{"compound": "the Σ17 (410)[001] symmetric tilt grain boundary in fcc Cu", "system": "pulled along its normal at 0 K with the lateral lattice held, 54-site bicrystal 3.6 Å across at its narrowest with boundaries 12 Å apart, 450 eV cutoff, strain counted from the clean bicrystal's length", "method": "DFT-r2SCAN", "most-stretched Cu–Cu bond length at peak stress [Å]": 4.19, "largest pore radius at the highest stress, measured to nuclear positions [Å]": 2.2, "maximum interatomic lateral slip at the point of maximum stress [Å]": 0.1}